Calculated properties

We ran an optimally tuned hybrid (PBE-based) on Cs3Mg(PH2)2(PO4) (P-1) and found that its tuned share of exact exchange at short range is 45.9 % and its spread of the Wannier function that it's tuned on is 3.08 Å². We ran an optimally tuned hybrid (PBE-based) on Li3InO3 (R-3) and found that its tuned share of exact exchange at short range is 27.2 % and its spread of the Wannier function that it's tuned on is 0.96 Å².